Q: What does r²SCAN give for Sr<sub>2</sub>AgCuSe<sub>2</sub>F<sub>2</sub> (P-4m2, tetragonal)?
A: The electron effective mass is 0.31 m_e.

Q: What does r²SCAN give for TiSn(PO<sub>4</sub>)<sub>2</sub> (P2<sub>1</sub>/m, monoclinic)?
A: The electron effective mass is 8.30 m_e.